DFT results

## gas-phase reaction Rh(C₂H₄)(acac) + CH₄ → RhH(C₂H₄)(acac)(CH₃), acac: acetylacetonate
ωB97X-D3(BJ) results
partial charge on the product's rhodium atom (Hirshfeld scheme): 0.39 e